First-principles data

Formula & Functional & Remark & Result \\
\hline
amorphous Si$_{0.4}$B$_{0.36}$Al$_{0.24}$O$_{0.68}$N$_{0.68}$ & r²SCAN with HSE06's shift & a learned potential made the glass & computed Tauc gap energy E$_T$ 5.24 eV; refractive index at 633 nm 1.752 \\
amorphous Ge$_{21}$Sb$_{25}$Te$_{25}$Se$_{29}$ (at.%) & r2SCAN & a learned potential made the glass & ε(0) 30.5 \\
amorphous SiO$_2$–Al$_2$O$_3$–Y$_2$O$_3$ (83.7 mol% SiO$_2$, 11.6 mol% Al$_2$O$_3$, 4.7 mol% Y$_2$O$_3$) & a learned potential & - & mass per unit volume 2.494 g/cc; atomic density 68.75 atoms/nm³; cation coordination number (average) 4.209 \\
amorphous Ta$_2$O$_5$ & r²SCAN+rVV10 & a learned potential made the glass & density (d) 7.724 g/cc; Young's modulus 103 GPa; avg. CN of cations 5.79; average distance between bonded atoms 1.964 Å; formation energy E$_f$ -3.03 eV atom⁻¹ \\
amorphous Sb$_{38}$Te$_{62}$ (at.%) & r²SCAN with HSE06's shift & a learned potential made the glass; this method failed a lab check: Tauc gap, between like materials & computed Tauc gap energy E$_T$ 0.630 eV \\
amorphous Ge$_{10}$S$_{40}$Se$_{50}$ & r²SCAN+rVV10 & a learned potential made the glass & density (d) 3.349 g/cc; Young's modulus 11.0 GPa; average CN 2.20; average distance between bonded atoms 2.263 Å; formation energy E$_f$ -0.000847 eV atom⁻¹ \\
amorphous W45Mo28B27 & r2SCAN & a learned potential made the glass & density (d) 13.88 g/cc; average CN 12.0; average distance between bonded atoms 2.689 Å; formation energy E$_f$ 0.0953 eV atom⁻¹ \\
amorphous Hf$_{0.85}$Lu$_{0.09}$Si$_{0.06}$O$_{0.78}$N$_{0.78}$ & r²SCAN with HSE06's shift & a learned potential made the glass & computed Tauc gap energy E$_T$ 3.15 eV; refractive index at 633 nm 2.438 \\
amorphous HfO$_2$–La$_2$O$_3$ (73.4 mol% HfO$_2$, 26.6 mol% La$_2$O$_3$) & r²SCAN with HSE06's shift & a learned potential made the glass & computed Tauc gap energy E$_T$ 5.32 eV; refractive index at 633 nm 2.074 \\
amorphous SiO$_2$–Al$_2$O$_3$–Y$_2$O$_3$–CaO (62.5 mol% SiO$_2$, 15 mol% Al$_2$O$_3$, 10 mol% Y$_2$O$_3$, 12.5 mol% CaO) & r2SCAN & a learned potential made the glass & ε(0) 7.70 \\
amorphous C$_{63}$N$_{16}$Si$_{21}$ (mass density 2.196 g cm⁻³) & r²SCAN+rVV10 & a learned potential made the glass & Young's modulus 181 GPa; average CN 3.20; average distance between bonded atoms 1.635 Å; formation energy E$_f$ 0.215 eV atom⁻¹; pressure -3.5 GPa \\
amorphous Ga$_7$Ge$_{34}$Si$_{19}$S$_{40}$ (at.%) & a learned potential & - & mass per unit volume 3.132 g/cc; atomic density 39.51 atoms/nm³; mean coordination number (MCN) 3.214 \\
amorphous SiO$_2$–K$_2$O–P$_2$O$_5$ (75.8 mol% SiO$_2$, 18.6 mol% K$_2$O, 5.6 mol% P$_2$O$_5$) & r²SCAN+rVV10 & a learned potential made the glass & density (d) 2.275 g/cc; Young's modulus 37.3 GPa; avg. CN of cations 4.83; average distance between bonded atoms 2.151 Å; formation energy E$_f$ -2.79 eV atom⁻¹ \\
amorphous Ga$_{24}$Ge$_{14}$Se$_{62}$ (at.%) & r2SCAN & a learned potential made the glass & ε(0) 10.9 \\
amorphous SiO$_2$–Na$_2$O (90.7 mol% SiO$_2$, 9.3 mol% Na$_2$O) & r2SCAN & a learned potential made the glass & ε(0) 4.68 \\
amorphous SiO$_2$–Y$_2$O$_3$–ZrO$_2$ (62.5 mol% SiO$_2$, 25 mol% Y$_2$O$_3$, 12.5 mol% ZrO$_2$) & r2SCAN & a learned potential made the glass & ε(0) 10.5 \\
amorphous Zn68Ge24In8 oxide & r²SCAN with HSE06's shift & a learned potential made the glass & refractive index at 633 nm 1.943 \\
amorphous Ge29Ga15Se56 & a learned potential & - & mass per unit volume 4.651 g/cc; atomic density 36.98 atoms/nm³; mean coordination number (MCN) 3.047 \\
amorphous Sb15Ge14Se36S35 & r2SCAN & a learned potential made the glass & ε(0) 11.0 \\
amorphous Si50La35Ti15 oxide & r²SCAN+rVV10 & a learned potential made the glass & density (d) 4.204 g/cc; Young's modulus 83.8 GPa; avg. CN of cations 5.40; average distance between bonded atoms 2.103 Å; formation energy E$_f$ -3.34 eV atom⁻¹ \\
amorphous Ge$_{17}$Sb$_{23}$Se$_{40}$S$_{20}$ (at.%) & r²SCAN with HSE06's shift & a learned potential made the glass; this method failed a lab check: Tauc gap, between like materials & computed Tauc gap energy E$_T$ 1.47 eV \\
amorphous Si$_{0.5}$Al$_{0.36}$Ca$_{0.14}$O$_{0.67}$N$_{0.67}$ & r²SCAN+rVV10 & a learned potential made the glass & density (d) 2.946 g/cc; Young's modulus 159 GPa; avg. CN of cations 4.43; average distance between bonded atoms 1.909 Å; formation energy E$_f$ -2.15 eV atom⁻¹ \\
amorphous SiO$_2$–Al$_2$O$_3$ (76.5 mol% SiO$_2$, 23.5 mol% Al$_2$O$_3$) & r2SCAN & a learned potential made the glass & ε(0) 4.98 \\
amorphous Hf78La12Lu10 oxynitride with 50% N & r²SCAN with HSE06's shift & a learned potential made the glass & computed Tauc gap energy E$_T$ 3.05 eV; refractive index at 633 nm 2.470 \\